We ran r2SCAN+rVV10 on a neutral In atom on Ga's site in clean (10-10)-oriented GaN surface (periodic surface cell, 1.32 nm²) and found that its Bader charge of the In atom (in the top atomic layer) is 1.48 e, its Bader charge of the In atom (in the second atomic layer) is 1.58 e, its Bader charge of the In atom (in the third atomic layer) is 1.55 e, its Bader charge of the In atom (in the fourth atomic layer) is 1.58 e and its Bader charge of the In atom (in the sixth atomic layer) is 1.58 e.

When a top In atom (originally bonded to 6 F) carrying 3 OCH3 (the surface has 3 F fewer) on InF3(01-12) slab (1.17 nm^2 surface supercell) is calculated with r2SCAN+rVV10, the Bader charge of the In atom is 2.13 e, the total Bader charge of the ligands is -1.88 e, the outward displacement of the In atom is 0.09 Å, the length of the In atom's shortest bond to the surface is 2.09 Å and the number of the In atom's remaining bonds to the surface is 3.

We ran r2SCAN+rVV10 on a top In atom (originally bonded to 5 O) carrying 2 OCH3 (the surface has 2 H on its O atoms) on clean bixbyite In2O3(111) (1.78 nm^2 surface supercell) (remark: a state may be metastable) and found that its Bader charge of the In atom is 1.92 e, its total Bader charge of the ligands is -1.33 e, its outward displacement of the In atom is -0.08 Å, its length of the In atom's shortest bond to the surface is 2.07 Å and its number of the In atom's remaining bonds to the surface is 3.

We ran DFT (r2SCAN) on an In substitutional on Zr in orthorhombic ordered Hf0.5Zr0.5O2 (Cmmm) and found that its Bader charge of the In atom (defect charge -1) is 2.03 e.

When an In substitutional on C in 4H-SiC (P63mc) (substitutional site 2b, coordination number 4 with Si ligands, mean bond length at the site 1.88 Å) is calculated with DFT (r2SCAN) (remark: this charge state isn't settled), the Bader charge of the In atom (defect charge +3) is 0.05 e, the Bader charge of the In atom (defect charge +2) is -0.16 e and the Bader charge of the In atom (defect charge +1) is -0.32 e.

We ran r2SCAN+rVV10 on In on Mo's site in 2H-MoTe2 (P63/mmc) and found that its Bader charge of the In atom (defect charge +1) is 0.78 e and its Bader charge of the In atom (defect charge -2) is 0.85 e.

We ran DFT (r2SCAN) on an In substitutional on Al in YAG (Al5Y3O12) (Ia-3d) (Wyckoff 16a site, 6-fold coordinated by O, mean neighbour distance 1.92 Å) and found that its Bader charge of the In atom (defect charge 0) is 2.00 e.

We ran hybrid DFT (HSE06) on In on B's site beside an adatom of H in free-standing monolayer h-BN (remark: such sites, shapes and spins missed their lab check) and found that its Bader charge of the In atom (charge -1) is 0.61 e, its distance from the H atom to its nearest neighbour, N (charge -1) is 1.02 Å and its Bader charge of the H atom (charge -1) is 0.47 e.